Calculated properties

When InZn$_{2}$AgSe$_{4}$ in I-42m is calculated with r2SCAN, the net magnetic moment is 0.00 μB per atom.
We ran HSE06 on ThSiO4 in I41/amd and found that its net magnetic moment is 0.00 μB per atom.
We ran r2SCAN+U on NbTiO$_{4}$ in I4$_{1}$md and found that its net magnetic moment is 0.00 μB per atom.
We ran r2SCAN on Au$_{3}$Ag$_{4}$ in Immm and found that its net magnetic moment is 0.00 μB per atom.
When HgCu$_{2}$CaBa$_{2}$O$_{6}$ (Hg1212) is calculated with r2SCAN, the net magnetic moment is 0.00 μB per atom.
We ran r2SCAN on Co$_{3}$FeGe in Cmcm and found that its net magnetic moment is 1.51 μB per atom.
We ran r2SCAN on YPd7Cu5 in Imm2 and found that its net magnetic moment is 0.00 μB per atom.
We ran r2SCAN on RhNi$_{3}$Y$_{4}$ in Pmm2 and found that its net magnetic moment is 0.00 μB per atom.
We ran r2SCAN on Al$_{5}$FeTc$_{4}$ in Pmmm and found that its net magnetic moment is 0.00 μB per atom.
When β-MoMgO$_{4}$ is calculated with HSE06, the net magnetic moment is 0.00 μB per atom.
When AlZnAsS in Pca2$_{1}$ is calculated with r2SCANh, the net magnetic moment is 0.00 μB per atom.
When rock-salt MgSe in Fm-3m is calculated with HSE06+D3, the net magnetic moment is 0.00 μB per atom.
We ran r2SCAN+U on SrCuTe$_{2}$O$_{6}$ in C2/c and found that its net magnetic moment is 0.00 μB per atom.
When chalcostibite CuSbS$_{2}$ is calculated with r2SCAN+rVV10, the net magnetic moment is 0.00 μB per atom.
We ran r2SCAN on CrAl$_{6}$Ca$_{4}$O$_{16}$ in I-4 and found that its net magnetic moment is 0.00 μB per atom.
We ran r2SCAN on CoIr in P-6m2 and found that its net magnetic moment is 1.30 μB per atom.
When Cu4HfTe4 in I-42m is calculated with r2SCAN+rVV10, the net magnetic moment is 0.00 μB per atom.
When CuNi$_{2}$Ti in Pmmn is calculated with r2SCAN, the net magnetic moment is 0.00 μB per atom.
We ran r2SCAN+rVV10 on Y$_{5}$AsTe$_{4}$ in I4/mmm and found that its net magnetic moment is 0.00 μB per atom.
We ran r2SCAN on Eu$_{2}$AsI in R-3m and found that its net magnetic moment is 3.50 μB per atom.
When CdSe$_{2}$O$_{5}$ in C2/c is calculated with r2SCAN, the net magnetic moment is 0.00 μB per atom.
When Cu$_{11}$O$_{26}$As$_{6}$ in P-1 is calculated with r2SCAN+U (remark: the magnetic order is undecided), the net magnetic moment is 0.12 μB per atom.
We ran r2SCAN on Bi$_{5}$O$_{2}$S$_{5}$ in C2/m and found that its net magnetic moment is 0.00 μB per atom.
We ran r2SCAN+U on tetragonal Ca1 F8 Li1 U1 in I-4, #82 (remark: the magnetic order is undecided) and found that its net magnetic moment is 0.09 μB per atom.